Task: estimate the r2SCAN+rVV10 result for olivine-type Mg2SnSe4.
Answer: volume 24.9 Å³/atom

Task: estimate the r2SCAN+rVV10 result for TaS2 in P-62c.
Answer: density 6.67 g/cm³, energy above competing phases 14 meV/atom, cohesive energy 6.03 eV/atom and states at Fermi level 0.58 per eV per atom
When TaS2 (hexagonal) is measured, the density is 6.86 g/cm³ (298 K). When TaS2 (phase not stated) is measured, the cohesive energy is 5.87 eV per atom.

Task: estimate the r²SCAN result for YPaO4(10-14) in R-3m.
Answer: adsorption energy of H2O by r2SCAN -0.78 eV

Q: What does HSE06 give for TlTaF6 in Pa-3?
A: The theoretical least direct gap is 6.75 eV.

Task: estimate the r²SCAN result for Sc3Pt in P6_3/mmc.
Answer: volume 20.0 Å³/atom

Q: What does HSE06+D3 give for MoSe2 in R3m?
A: The volume is 18.8 Å³/atom.

Task: estimate the r²SCAN result for Sc2Hf2ZrSi3 in P4/mbm.
Answer: volume 19.1 Å³/atom

Task: estimate the r2SCAN+U result for La15Cu16PdO48 in Cm.
Answer: volume 11.6 Å³/atom

Q: What does r²SCAN give for boron subarsenide (B6As)?
A: The electronic permittivity by r2SCAN is 7.41.

Q: What does r²SCAN give for MgVO2 in R-3m?
A: The shear modulus is 121 GPa and the Young's modulus is 296 GPa.

Q: What does HSE06 give for BiAs3O6 in P-1?
A: The theoretical least direct gap is 4.34 eV.

Q: What does HSE06 give for ordered Mg0.75Zn1.25PtO4 in P2?
A: The formation energy is -1.43 eV/atom.

Q: What does derived from a search for surface states (r2SCAN) give for YAlO3 in P63cm?
A: The share of the crystal's semilocal gap that the face keeps is 84 %.

Task: estimate the r2SCAN+rVV10 result for Ge17Te2 in R-3m.
Answer: mean surface energy of the equilibrium shape 0.36 J/m², share of the equilibrium shape on its main form of face 77 %, flatness of the equilibrium shape 6.04, elongation of the equilibrium shape 1, sphericity of the equilibrium shape 0.56 and formation energy of a 5 nm particle 0.142 eV per atom

Task: estimate the r²SCAN result for ZrGaAlSi in I-4m2.
Answer: bulk modulus 116 GPa

Task: estimate the r²SCAN result for Na2LaNbO5 in P4/nmm.
Answer: magnetic moment 0.00 μB/atom